DFT results

initially bare hexagonal La2O3(0001), after adsorbing 11.6 HF per nm², 1.20 nm² cell by r²SCAN+rVV10 (remark: a rebuilt layer, which a real surface needn't reach) => mean Bader charge before the modification (lifted surface O bonded to 2 H of the added atoms) -1.40 e, mean Bader charge after the modification (lifted surface O bonded to 2 H of the added atoms) -1.26 e, mean length of the intact back bonds to La before the modification (lifted surface O bonded to 2 H of the added atoms) 2.533 Å, mean length of the intact back bonds to La after the modification (lifted surface O bonded to 2 H of the added atoms) 2.641 Å